DFT results

Within HSE06, NaSCN (Pnma) is found to have a net magnetic moment of 0.00 μB/atom.
Cu17Y2 (R-3m) was studied in r2SCAN, where its net magnetic moment equals 0.00 μB/atom.
Within HSE06, Sr2MgGa3 (Cm) is found to have a net magnetic moment of 0.00 μB/atom.
Within rev-vdW-DF2, zirconium silicon telluride (P4/nmm) is found to have a net magnetic moment of 0.00 μB/atom.
Within r²SCAN+U+rVV10, Ca2Mn3O8 (C2/m) (remark: the magnetic order is undecided) is found to have a net magnetic moment of 0.69 μB/atom.
Within r2SCAN, Sn5AlMn6Zr (P-6m2) is found to have a net magnetic moment of 0.00 μB/atom.
IrFe3 (Fm-3m) was studied in r2SCAN, where its net magnetic moment equals 2.40 μB/atom.
cubic perovskite NpBaO3 was studied in r²SCAN+rVV10, where its net magnetic moment equals 0.00 μB/atom.
Within r2SCAN, CoHf2As (P21/m) is found to have a net magnetic moment of 0.00 μB/atom.
β-Ga2Se3 (Cc) was studied in rev-vdW-DF2, where its net magnetic moment equals 0.00 μB/atom.
NaSbTe2 (R-3m) was studied in r2SCAN, where its net magnetic moment equals 0.00 μB/atom.
Within r²SCAN+rVV10, BiBr2F (Immm) is found to have a net magnetic moment of 0.00 μB/atom.
Within r2SCAN, Co8Pr3LaSb8 (P4/mmm) (remark: 4f moments left out; the magnetic order is undecided) is found to have a net magnetic moment of 0.00 μB/atom.
luzonite (Cu3AsS4) was studied in HSE06, where its net magnetic moment equals 0.00 μB/atom.
Ga5CuSe8 (P-42m) was studied in r²SCANh, where its net magnetic moment equals 0.00 μB/atom.
Within r2SCAN, Ga2GeO5 (Cmcm) is found to have a net magnetic moment of 0.00 μB/atom.
Sc2N (R-3m) was studied in r2SCAN, where its net magnetic moment equals 0.00 μB/atom.
Within r2SCAN, WV7Sr32N32 (P1) is found to have a net magnetic moment of 0.01 μB/atom.
Within r2SCAN, MoRa3N4 (Pbca) is found to have a net magnetic moment of 0.00 μB/atom.
Within r²SCAN+rVV10, BiTeS (C2/m) is found to have a net magnetic moment of 0.00 μB/atom.
Cu2P7 (C2/m) was studied in r2SCAN, where its net magnetic moment equals 0.00 μB/atom.
barium hexafluoroplumbate (R-3m) was studied in r2SCAN, where its net magnetic moment equals 0.00 μB/atom.
Cr3Si-type Nb3Sb was studied in PBEsol, where its net magnetic moment equals 0.00 μB/atom.
GaPSe4 (P-42c) was studied in optB86b-vdW, where its net magnetic moment equals 0.00 μB/atom.